Computed values

vdW-DF2 gives orthorhombic YRh$_{2}$AlGa [Fmm2, No. 42] a mean density of states in a window of roughly ±0.4 eV centred on E$_{F}$ of 0.537 states/eV per atom and a ΔE$_{mix}$ vs. I4/mmm YRh$_{2}$Ga$_{2}$ and I4/mmm YRh$_{2}$Al$_{2}$ of -8.284 meV atom⁻¹.
HSE06 hybrid DFT gives monoclinic ordered Cd$_{0.25}$Hg$_{0.5}$Zn$_{0.25}$S [Cm, No. 8] (under uniaxial strain of -1.5% in the [100] direction) a calculated band-gap energy of 1.4 eV.
r2SCAN+SOC predicts that rhombohedral ordered SnSi$_{1.5}$Ge$_{0.5}$C$_{2}$ [R3m, No. 160] has a mean density of states in a window of roughly ±0.2 eV centred on E$_{F}$ of 0.096 states/eV per atom.
r2SCAN meta-GGA gives rhombohedral In$_{6}$GaAs$_{7}$ [R3m, No. 160] a minimum optical phonon frequency ω$_{min}$ at the Γ point (imaginary modes negative) of 26.17 cm⁻¹, a direction-averaged lattice contribution to the thermal conductivity at 300 K of 16.75 W m-1 K-1, a κ$_{lat}$ ⊥ c at 300 K of 17.22 W m-1 K-1, a c-axis lattice thermal conductivity at 300 K of 15.81 W m-1 K-1 and a κ$_{l}$,avg (300 K, no isotope scattering) of 16.79 W m-1 K-1.
r2SCAN+D3(BJ) gives Sc5N4 [R-3m] an atomic volume of 13 Å3/atom.
DFT (PBEsol) gives trigonal ZrTaC$_{2}$ [P-3m1, No. 164] an electrical resistivity at 300 K of 30 μΩ·cm.
GFN1-xTB (tight binding) predicts that tetragonal ordered BeSe$_{0.4}$Te$_{0.6}$ [I-4m2, No. 119] has an incompressibility of 86 GPa.
MACE-MPA-0 (machine-learned potential) gives tetragonal MgScGe$_{2}$ [P4/mmm, No. 123] an incompressibility of 71 GPa.
r2SCAN+SOC predicts that CsLi2AsBr6 [R-3] has a calculated minimum direct band gap of 3.382 eV.
GW (G0W0@r2SCAN) gives trigonal ZrSiC$_{2}$ [P3m1, No. 156] (biaxially strained by +1.2% in the (0001) plane) a calculated band-gap energy of 1.4 eV.
r2SCAN meta-GGA predicts that monoclinic CaAl$_{2}$O$_{4}$ (monocalcium aluminate) [P2$_{1}$/m, No. 11] (under uniaxial strain of +1.2% in the [100] direction) has a minimum optical phonon frequency ω$_{min}$ at the Γ point (imaginary modes negative) of 152.3 cm⁻¹, an average ε$_{∞}$ of 3.089 and a n$_{∞}$ (orientational average) of 1.758. When unstrained CaAl2O4 (P21/c) is measured, the refractive index is 1.643 (at 589 nm).
optPBE-vdW gives AlB2N3 [Imm2] (-1.5% uniaxial strain along [010]) a strain-induced change in total energy of 3.104 meV atom⁻¹ and a tension-positive uniaxial stress of -8.826 GPa.
r2SCAN meta-GGA gives tetragonal YAuNiGe$_{2}$ [I-4m2, No. 119] (in the unit cell of YCuNiGe$_{2}$) a ρ$_{0}$ × λ (∥ c) of 9.303 10⁻¹⁶ Ω m².
mBEEF predicts that YLaRu2Sn2 [P4mm] (on the lattice of CaLaRu2Sn2) has a mean density of states in a window of roughly ±0.2 eV centred on E$_{F}$ of 0.647 states/eV per atom.
OFR2 gives YNiAl [P-62m] an atomic volume of 18 Å3/atom.
r2SCAN+rVV10 predicts that Nb2S [P4/nmm] has an atomic volume of 17 Å3/atom.
HSE06 hybrid DFT predicts that rhombohedral ordered PbS$_{0.6}$Se$_{0.4}$ [R-3m, No. 166] (under uniaxial strain of -1.5% in the [0001] direction) has a calculated band-gap energy of 0.7 eV.
r2SCAN meta-GGA gives TiRhCu [I4mm] an atomic volume of 14 Å3/atom.
r2SCAN meta-GGA predicts that trigonal MgBePH [P3m1, No. 156] has a formation enthalpy of -0.4 eV/atom.
optB88-vdW gives HfNbSe3Te [P3m1] a minimum optical phonon frequency ω$_{min}$ at the Γ point (imaginary modes negative) of 20.80 cm⁻¹.
MACE-MPA-0 (machine-learned potential) predicts that CsZn4P3 [P4/mmm] (+1.2% [001] uniaxial strain) has a strain-induced change in total energy of 0.315 meV atom⁻¹ and a tension-positive uniaxial stress of 0.382 GPa.
DFT (PBEsol) predicts that WV2Ru5 [Fmm2] has a mean density of states in a window of roughly ±0.2 eV centred on E$_{F}$ of 0.996 states/eV per atom, a G$_{H}$ of 104.6 GPa, an E$_{VRH}$ of 280.4 GPa, a ν$_{VRH}$ of 0.340, a polycrystalline P-wave velocity of 5.987 km s⁻¹ and a transverse wave speed c$_{T}$ in a polycrystalline solid of 2.947 km s⁻¹.
HSE12 predicts that tetragonal CuAl$_{3}$P$_{2}$S$_{2}$ [P-4m2, No. 115] has a calculated minimum direct band gap of 2.586 eV.
MS0 predicts that monoclinic TiMoGeSi$_{3}$ [C2, No. 5] has a formation enthalpy of -0.3 eV/atom.